First-principles data

Ca<sub>2</sub>AsH (No. 129), (100) surface plane, 6.5 Å thin film by r²SCAN → ionisation energy 3.3 eV
AlB<sub>3</sub>P<sub>2</sub>As<sub>2</sub> (No. 156), (11-20) surface plane, 6.7 Å thin film by r²SCAN → ionisation energy 5.4 eV